DFT results

amorphous InGaZnO4 of low density (5.24 g/cm³), In atom (bonded to 5 O; 3.80 Å from the defect) at an O vacancy holding one H (charge +1; as H on metal; the missing O was bonded to 2 In and 1 Ga; nearest metals Ga at 1.8 Å, In at 2.3 Å, In at 2.4 Å, Ga at 3.3 Å and In at 3.4 Å) by DFT (r2SCAN) (remark: such values missed their lab check, which had only other elements; a learned potential made the glass) => C_Q(¹¹⁵In) 165 MHz, asymmetry parameter η of the electric field gradient tensor 0.15
amorphous In-Ga-Zn-O (In:Ga:Zn = 1:1:4), In atom (bonded to 6 O; 3.76 Å from the defect) at an O vacancy holding one H (charge -1; as H on metal; the missing O was bonded to 1 In and 3 Zn; nearest metals Zn at 1.6 Å, Zn at 1.8 Å, In at 2.0 Å, Zn at 2.1 Å and Zn at 3.5 Å) by HSE06 on r²SCAN geometries (remark: such values missed their lab check, which had only other elements; a learned potential made the glass; it may ionize in a larger cell; metals trap two of the electrons, and in HSE06 such forms are almost never as stable as charge +1) => C_Q(¹¹⁵In) 192 MHz